Cu3SrSO3 (space group Pm, no. 6)
functional: GGA-PBEsol
remark: doubtful: the cell and its end members may not have kept one structure
energy of mixing from SrCu3O4 and SrCu3S4 in the Cmmm structure: 77.95 meV/atom